DFT results

fluorine incorporated in place of oxygen in the amorphous Ga2O3 network (at an O site originally bonded to Ga at 1.82 Å, Ga at 1.91 Å, Ga at 1.95 Å) was studied in HSE06 (remark: a learned potential made the glass; not checked against measurements; one site in one model), where its reaction energy for filling the oxygen vacancy with ½F2 (charge state 0 → +1, Fermi level at the CBM, negative if favorable) equals -4.03 eV and its reaction energy for filling the oxygen vacancy with ½F2 (charge state +2 → +1, Fermi level at the CBM, negative if favorable) equals -5.00 eV.

Within HSE06 (relaxed in HSE06), chlorine incorporated in place of oxygen in the amorphous InGaZnO4 network (at an O site originally bonded to Zn at 1.97 Å, Ga at 2.01 Å, In at 2.11 Å, In at 2.54 Å) (remark: a learned potential made the glass; not checked against measurements; one site in one model) is found to have a reaction energy for filling the oxygen vacancy with ½Cl2 (charge state 0 → +1, Fermi level at the CBM, negative if favorable) of -1.76 eV and a reaction energy for filling the oxygen vacancy with ½Cl2 (charge state +2 → +1, Fermi level at the CBM, negative if favorable) of -2.27 eV.

Within DD-PBE0, Cl on O's site in amorphous In-Ga-Zn oxide (In:Ga:Zn = 2:1:2) (at an O site originally bonded to Ga at 1.82 Å, In at 2.17 Å, In at 2.27 Å, In at 2.31 Å) (remark: a learned potential made the glass; not checked against measurements; one site in one model) is found to have a reaction energy for filling the oxygen vacancy with ½Cl2 (charge state 0 → +1, Fermi level at the CBM, negative if favorable) of -0.98 eV and a reaction energy for filling the oxygen vacancy with ½Cl2 (charge state +2 → +1, Fermi level at the CBM, negative if favorable) of -1.70 eV.

one Cl atom replacing one O atom in amorphous In-Ga-Zn oxide (In:Ga:Zn atomic ratio 1:1:2) (at an O site originally bonded to Zn at 1.97 Å, Zn at 2.07 Å, In at 2.13 Å, In at 2.29 Å) was studied in HSE06 (remark: a learned potential made the glass; not checked against measurements; one site in one model), where its reaction energy for filling the oxygen vacancy with ½Cl2 (charge state 0 → +1, Fermi level at the CBM, negative if favorable) equals -1.73 eV and its reaction energy for filling the oxygen vacancy with ½Cl2 (charge state +2 → +1, Fermi level at the CBM, negative if favorable) equals -2.63 eV.

N on O's site in amorphous In-Ga oxide (In:Ga = 1:5) (at an O site originally bonded to Ga at 1.83 Å, Ga at 1.85 Å, In at 2.13 Å) was studied in HSE06 (relaxed in HSE06) (remark: a learned potential made the glass; not checked against measurements, and a related check on crystals missed; one site in one model), where its reaction energy for filling the oxygen vacancy with ½N2 (charge state 0 → -1, Fermi level at the CBM, negative if favorable) equals -0.60 eV and its reaction energy for filling the oxygen vacancy with ½N2 (charge state +2 → -1, Fermi level at the CBM, negative if favorable) equals -2.86 eV.

Within HSE06 (relaxed in HSE06), one Cl atom replacing one O atom in amorphous In-Ga-Zn oxide (In:Ga:Zn atomic ratio 1:3:2) (at an O site originally bonded to Ga at 1.85 Å, In at 2.06 Å, In at 2.12 Å, Zn at 2.47 Å) (remark: a learned potential made the glass; not checked against measurements; one site in one model) is found to have a reaction energy for filling the oxygen vacancy with ½Cl2 (charge state 0 → +1, Fermi level at the CBM, negative if favorable) of -0.60 eV and a reaction energy for filling the oxygen vacancy with ½Cl2 (charge state +2 → +1, Fermi level at the CBM, negative if favorable) of -1.85 eV.

Within HSE06, Cl on O's site in amorphous In-Zn oxide (In:Zn = 1:1) (at an O site originally bonded to In at 2.10 Å, In at 2.14 Å, In at 2.17 Å, In at 2.18 Å) (remark: a learned potential made the glass; not checked against measurements; one site in one model) is found to have a reaction energy for filling the oxygen vacancy with ½Cl2 (charge state 0 → +1, Fermi level at the CBM, negative if favorable) of -1.55 eV and a reaction energy for filling the oxygen vacancy with ½Cl2 (charge state +2 → +1, Fermi level at the CBM, negative if favorable) of -0.91 eV.

Within r²SCAN, one F atom replacing one O atom in amorphous In-Ga-Zn oxide (In:Ga:Zn atomic ratio 1:4:1) (at an O site originally bonded to Zn at 1.96 Å, Zn at 1.98 Å, Ga at 2.02 Å, In at 2.17 Å) (remark: a learned potential made the glass; not checked against measurements; one site in one model) is found to have a reaction energy for filling the oxygen vacancy with ½F2 (charge state 0 → +1, Fermi level at the CBM, negative if favorable) of -4.82 eV and a reaction energy for filling the oxygen vacancy with ½F2 (charge state +2 → +1, Fermi level at the CBM, negative if favorable) of -4.67 eV.